First-principles data

Calculations on tetragonal Mg₂CdAsP (P4̄m2, tetragonal) (2 + 2 superlattice) with PBE+D3 yield a ΔEf of -0.36 eV/atom.

With DFT (LDA), we obtain for SnPbSi4Ge6 (Pmm2) (2 + 2 superlattice) a ΔEf of 0.09 eV/atom.

Calculations on Ni2GeSi (P21/m) with SCAN (remark: doubtful: it includes the strain energy of another functional's geometry) yield a ΔEf of -0.42 eV/atom.

Calculations on trigonal ScInO₃ (P3m1, trigonal) (1 + 1 superlattice) with DFT (PBE) (remark: doubtful: it includes the strain energy of another functional's geometry) yield a ΔEf of -2.41 eV/atom.

Calculations on HfZrW2N4 (P-6m2) (1 + 1 superlattice) with DFT (PBEsol) yield a ΔEf of -1.10 eV/atom.

Calculations on monoclinic PdSnTe₂ (P2₁/m, monoclinic) with PET-OMAD-S (machine-learned potential) yield a ΔEf of -0.24 eV/atom.

With SevenNet-0 (machine-learned potential), we obtain for tetragonal NaAgSe (P4/nmm, tetragonal) a ΔEf of -0.63 eV/atom.

Calculations on monoclinic MgCdHg₂Te₄ (Pc, monoclinic) (2 + 2 superlattice) with DFT (PBEsol) yield a ΔEf of -0.34 eV/atom.

Calculations on tetragonal CoPtSi₂ (P4mm, tetragonal) with DFT (PBEsol) yield a ΔEf of -0.57 eV/atom.

Calculations on zinc blende SiGe with DFT (r2SCAN) (remark: doubtful: it includes the strain energy of another functional's geometry) yield a ΔEf of 0.03 eV/atom.

Calculations on ErAu (Cmcm) with DFT (PBEsol) yield a ΔEf of -0.90 eV/atom.

Calculations on CoCu (P4/mmm) (3 + 3 superlattice) with DFT (PBEsol) (remark: doubtful: it includes the strain energy of another functional's geometry) yield a ΔEf of 0.10 eV/atom.

With DFT (PBE), we obtain for hexagonal WMoS₄ (P6̄m2, hexagonal) (remark: doubtful: it includes the strain energy of another functional's geometry) a ΔEf of -0.85 eV/atom.

Calculations on rhombohedral Cs₂WBr₃Cl₃ (R3m, rhombohedral) (1 + 1 superlattice) with DFT (PBEsol) yield a ΔEf of -1.33 eV/atom.

With DFT (LDA), we obtain for D019 Ti₃Ga (P6₃/mmc, hexagonal) (remark: doubtful: it includes the strain energy of another functional's geometry) a ΔEf of -0.38 eV/atom.

With PET-OMAD-S+D3(BJ) (machine-learned potential), we obtain for CuPt-ordered GaAlAs2 (R3m) a ΔEf of -0.31 eV/atom.